Simulation summary

Calculations on a nitrogen interstitial (N_i) in YWN3 (C2/c, monoclinic) with r2SCAN with HSE06 band edges (remark: further charges may be stable) yield a transition level above valence band (-1/-3) of 2.91 eV and a transition level below conduction band (-1/-3) of 0.47 eV.

With r2SCAN with HSE06 band edges, we obtain for a strontium dopant on a silver site (SrAg) in Ag2InAlO4 (P-3m1, trigonal) a transition level above valence band (+1/0) of 1.99 eV and a transition level below conduction band (+1/0) of 0.06 eV.